amorphous Ga-Zn oxide (Ga:Zn = 1:1), Ga atom (bonded to 4 O; 2.43 Å from the defect) at interstitial H (charge +1; as a hydroxyl; nearest metals Ga at 2.4 Å, Ga at 2.6 Å, Zn at 2.6 Å, Zn at 2.6 Å and Zn at 2.6 Å) | DFT (r2SCAN) (remark: such values missed their lab check; a learned potential made the glass; includes a lasting rearrangement of the glass) | ⁷¹Ga QCC (C_Q) -14.6 MHz | η_Q 0.83
amorphous SiO2 with a surface OH concentration of 4.1 × 10¹⁴ cm⁻², etch step (*O)SiF3 + CH3F(g) → *OCH3 + SiF4(g) (CH3F breaking the last Si-O back bond; once the site has reacted with 2 HF), Si site with initial Si-F bond lengths of 1.56, 1.57 and 1.57 Å and Si-O of 1.60 Å, cleavage of the 1.60 Å bond, 1.45 nm² surface cell | r2SCAN+rVV10 (remark: one patch of a glass that a learned potential made; one site of one small amorphous model; the surface is metastable, as it has a lower form) | theoretical HOMO–LUMO gap of the thin slab before the step, including surface states 6.43 eV | theoretical electronic gap of the thin slab model at the TS geometry, counting surface states 3.00 eV | theoretical E_g (thin slab with surface states, after the step, any gaseous product desorbed) 6.20 eV
the aqueous cleavage of the Si-O bond of Si(CH3)2-O in the ring Si(CH3)2O(SiH2O)2 (a cluster model of a low-k organosilicate) by OH⁻, 3 further explicit waters, etchant at 1 mol/L, associative path | LC-ωPBE-D3(BJ)/SMD//B3LYP-D4 (remark: this method missed its lab check; the change with temperature is unreliable) | log10 k (Eyring, per bond, k in s⁻¹, 80 °C, 1 M etchant) 1.5
N_O defect in a-In-Ga-Zn-O with a cation ratio of In:Ga:Zn = 2:1:3, O site whose first coordination shell was In at 2.10, 2.10 and 2.26 Å plus Zn at 2.17 Å | HSE06 (relaxed in HSE06) (remark: a learned potential made the glass; not checked against measurements, and a related check on crystals missed; one site in one model) | effective U of the defect 0.02 eV